Na3AmI6 (No. 5) by r2SCAN+rVV10 -> ΔH_f -1.41 eV atom⁻¹
RbInP2S7 (No. 5) by r2SCAN+rVV10 -> In quadrupolar coupling constant C_Q (absolute value) 46.8 MHz, highest zero-field quadrupole resonance frequency of the In nuclei 7.69 MHz, electric field gradient V_zz at P 3.32 ×10²¹ V/m², η_Q(P) 0.22
Zr2Ni2Rh4B (No. 139) by r²SCAN -> volume magnetization μ_0M 0.036 T, spin polarization P at the Fermi energy -58 %
Mn6OF11 (C2) by r2SCAN+U -> Bader volume averaged over Mn sites 9.8 Å³, Bader volume averaged over O sites 15.1 Å³, Bader volume averaged over F sites 14.2 Å³
KDyS2 (No. 166) by r2SCAN+rVV10 -> G-modulus 32.9 GPa, Young's modulus of elasticity 81.0 GPa, transverse contraction ratio 0.23, ρ_calc 4.35 g/cm^3, bulk modulus 50.1 GPa, universal anisotropy factor A_U 0.54
Zr2WAl3 (No. 166) by r²SCAN -> ΔH_f -0.43 eV atom⁻¹
perovskite-type GdRh3B by r²SCAN -> interband imaginary permittivity ε″ at 0.5 eV 17, interband imaginary permittivity ε″ at 0.75 eV 16, interband imaginary permittivity ε″ at 1 eV 13, interband imaginary permittivity ε″ at 1.25 eV 16, interband imaginary permittivity ε″ at 1.5 eV 15, interband imaginary permittivity ε″ at 2 eV 30
Ge3TeSe2 (No. 156) by r2SCAN+rVV10 -> electric field gradient V_zz at Te 1.72 ×10²¹ V/m², η_Q(Te) 0.00
AcFeTcO6 (No. 149) by HSE -> maximum magnitude of the atomic-sphere moment μ(Fe) 4.02 Bohr magnetons, maximum magnitude of the atomic-sphere moment μ(Tc) 0.54 Bohr magnetons
La12Rh6Sn (No. 204) by r²SCAN -> ε_1 at 633 nm -2.9, imaginary relative permittivity (2nk) at 633 nm 17
La4GeSb2 (No. 122) by r2SCAN+rVV10 -> intraband plasma frequency 1.62 eV, root-mean-square Fermi velocity 1.78 ×10⁵ m/s, ρ_0 × λ 37.2 ×10⁻¹⁶ Ω m², minimum plasma frequency 1.42 eV, maximum plasma frequency 1.71 eV, product of resistivity and electron mean free path along the most favourable axis 33.8 ×10⁻¹⁶ Ω m²
Na2PaMoO6 (No. 12) by r²SCAN -> absolute local spin moment on Mo including SOC 0.46 Bohr magnetons
Al2VCl8 (C2/c) by r2SCAN+U+rVV10 -> stiffness coefficient c11 27.7 GPa, stiffness coefficient c12 10.4 GPa, stiffness coefficient c13 10.4 GPa, stiffness coefficient c22 14.5 GPa, stiffness coefficient c23 6.5 GPa, stiffness coefficient c33 27.4 GPa
LaAgMo2O8 (No. 164) by r2SCAN shifted to the HSE06 gap -> real part of the refractive index at 589 nm with the electric field perpendicular to c 1.95, n (E ∥ c, λ = 589 nm) 1.98
Co5RhIr4 (No. 2) by r²SCAN (remark: metallic, and in good metals electrons carry most of the heat) -> Pugh ratio (K/G) 1.76, compressional wave velocity 5.38 km/s, speed of sound (transverse waves) 3.05 km/s, mean sound velocity v_m 3.40 km/s, Debye temperature 434 K, κ_ph,min 1.2 W/m·K
Pt5AlSb (P4/mmm) by r²SCAN -> atomic volume 16.7 Å³ per atom